Calculated properties

According to TM, monoclinic Co3NiSe8 in C2/m, monoclinic has a density of states within about 0.4 eV of the Fermi level of 0.543 states/eV per atom.
At the rev-vdW-DF2 level, S substituting for Te in TaPt2Se5Te in Cm (1 in 6) (remark: doubtful: the cells may differ in a second way, such as a distortion that only some of them made, so their differences needn't come from the stated change) shows a density of states within about 0.4 eV of the Fermi level of 0.248 states/eV per atom.